Computed values

trigonal Ba3P2S8 [P-3m1, #164] | r2SCAN+rVV10 | average Bader volume of Ba: 26.4 Å3 | average Bader volume of P: 9.4 Å3 | average Bader volume of S: 28.9 Å3
orthorhombic Sr4IrZn3 [Pmm2, #25] | r²SCAN | average Bader volume of Sr: 23.5 Å3 | average Bader volume of Ir: 39.5 Å3 | average Bader volume of Zn: 34.2 Å3
trigonal NaTlCdCl6 [P-31c, #163] | r2SCAN+rVV10 | average Bader volume of Na: 9.4 Å3 | average Bader volume of Tl: 17.5 Å3 | average Bader volume of Cd: 15.7 Å3 | average Bader volume of Cl: 31.2 Å3
Ta2VB6 [P6/mmm] | r²SCAN | average Bader volume of Ta: 11.2 Å3 | average Bader volume of V: 8.2 Å3 | average Bader volume of B: 7.9 Å3
tetragonal Ru2TiGe [P4/mmm, #123] | r²SCAN | average Bader volume of Ru: 16.7 Å3 | average Bader volume of Ti: 8.7 Å3 | average Bader volume of Ge: 13.0 Å3
monoclinic Y4Ge2SeS [P2/m, #10] | r²SCAN | average Bader volume of Y: 16.0 Å3 | average Bader volume of Ge: 34.1 Å3 | average Bader volume of Se: 32.7 Å3 | average Bader volume of S: 30.3 Å3
orthorhombic Ti8Rh7Al15 [Imm2, #44] | r²SCAN | average Bader volume of Ti: 11.2 Å3 | average Bader volume of Rh: 31.0 Å3 | average Bader volume of Al: 9.5 Å3
Mg2Hf2Pt3 [R-3m] | r²SCAN | average Bader volume of Mg: 6.7 Å3 | average Bader volume of Hf: 13.8 Å3 | average Bader volume of Pt: 30.5 Å3
Rb2PaNp3O12 [P-1] | r2SCAN+U | average Bader volume of Rb: 31.1 Å3 | average Bader volume of Pa: 16.1 Å3 | average Bader volume of Np: 14.7 Å3 | average Bader volume of O: 17.5 Å3
PdCuAl3 [P3m1] | r²SCAN | average Bader volume of Pd: 29.2 Å3 | average Bader volume of Cu: 21.1 Å3 | average Bader volume of Al: 8.7 Å3
monoclinic NaTl2In3I6 [C2/m, #12] | r2SCAN+rVV10 | average Bader volume of Na: 10.4 Å3 | average Bader volume of Tl: 32.0 Å3 | average Bader volume of In: 30.4 Å3 | average Bader volume of I: 48.4 Å3
rhombohedral Ag2PbHgBr6 [R3, #146] | r2SCAN+rVV10 | average Bader volume of Ag: 20.0 Å3 | average Bader volume of Pb: 25.2 Å3 | average Bader volume of Hg: 21.6 Å3 | average Bader volume of Br: 34.2 Å3
tetragonal YSc2Al9 [P4/mmm, #123] | r²SCAN | average Bader volume of Y: 15.4 Å3 | average Bader volume of Sc: 11.6 Å3 | average Bader volume of Al: 19.4 Å3
trigonal AgSb4Te7 [P-3m1, #164] | r2SCAN+rVV10 | average Bader volume of Ag: 20.0 Å3 | average Bader volume of Sb: 25.3 Å3 | average Bader volume of Te: 36.1 Å3
Ag2Al3 [P1] | r²SCAN | average Bader volume of Ag: 19.9 Å3 | average Bader volume of Al: 14.1 Å3
tetragonal Ti8AlC4 [I4/m, #87] | r²SCAN | average Bader volume of Ti: 11.3 Å3 | average Bader volume of Al: 28.1 Å3 | average Bader volume of C: 14.0 Å3
orthorhombic La2Ir3Ga5 [Ibam, #72] | r²SCAN | average Bader volume of La: 20.8 Å3 | average Bader volume of Ir: 23.7 Å3 | average Bader volume of Ga: 15.3 Å3
triclinic Fe2Al13 [P-1, #2] | r²SCAN | average Bader volume of Fe: 19.4 Å3 | average Bader volume of Al: 14.2 Å3
orthorhombic LiCuThSe3 [Cmcm, #63] | r²SCAN | average Bader volume of Li: 4.8 Å3 | average Bader volume of Cu: 14.6 Å3 | average Bader volume of Th: 21.4 Å3 | average Bader volume of Se: 34.6 Å3
orthorhombic Y7SbSe5 [Cmcm, #63] | r2SCAN+rVV10 | average Bader volume of Y: 18.0 Å3 | average Bader volume of Sb: 42.9 Å3 | average Bader volume of Se: 31.4 Å3
rhombohedral SrBi2TiO6 [R3, #146] | r²SCAN | average Bader volume of Sr: 16.3 Å3 | average Bader volume of Bi: 19.5 Å3 | average Bader volume of Ti: 7.4 Å3 | average Bader volume of O: 14.4 Å3
tetragonal Ag5ICl8 [I-4m2, #119] | r2SCAN+rVV10 | average Bader volume of Ag: 21.4 Å3 | average Bader volume of I: 27.4 Å3 | average Bader volume of Cl: 27.8 Å3
Ca2ZnAl6 [C2/m] | r²SCAN | average Bader volume of Ca: 14.5 Å3 | average Bader volume of Zn: 23.9 Å3 | average Bader volume of Al: 21.1 Å3
monoclinic C18H14N2 [P2_1, #4] | r2SCAN+rVV10 | average Bader volume of C: 10.3 Å3 | average Bader volume of H: 6.1 Å3 | average Bader volume of N: 14.6 Å3
monoclinic C11H10AgN3O3 [P2/c, #13] | r2SCAN+rVV10 | average Bader volume of Ag: 20.7 Å3 | average Bader volume of C: 9.7 Å3 | average Bader volume of O: 16.1 Å3 | average Bader volume of N: 11.0 Å3 | average Bader volume of H: 5.8 Å3
hexagonal BaMo6Te6 [P-6, #174] | r2SCAN+rVV10 | average Bader volume of Ba: 27.1 Å3 | average Bader volume of Mo: 15.3 Å3 | average Bader volume of Te: 38.4 Å3
Ba2Pd6ZnB [R-3m] | r²SCAN | average Bader volume of Ba: 24.4 Å3 | average Bader volume of Pd: 20.5 Å3 | average Bader volume of Zn: 15.8 Å3 | average Bader volume of B: 6.9 Å3
orthorhombic La2Co2GaC [Immm, #71] | r²SCAN | average Bader volume of La: 22.9 Å3 | average Bader volume of Co: 16.4 Å3 | average Bader volume of Ga: 21.5 Å3 | average Bader volume of C: 13.3 Å3
AgPd3F9 [C2/c] | r²SCAN | average Bader volume of Ag: 24.7 Å3 | average Bader volume of Pd: 14.0 Å3 | average Bader volume of F: 14.2 Å3
orthorhombic Fe3Sn2 [Pnma, #62] | r²SCAN | average Bader volume of Fe: 13.0 Å3 | average Bader volume of Sn: 20.9 Å3
triclinic C12H30N4O4 [P-1, #2] | r2SCAN+rVV10 | average Bader volume of C: 7.3 Å3 | average Bader volume of H: 5.3 Å3 | average Bader volume of O: 16.0 Å3 | average Bader volume of N: 16.7 Å3
FeTeBr7 [P1] | r2SCAN+U+rVV10 | average Bader volume of Fe: 12.6 Å3 | average Bader volume of Te: 21.2 Å3 | average Bader volume of Br: 37.5 Å3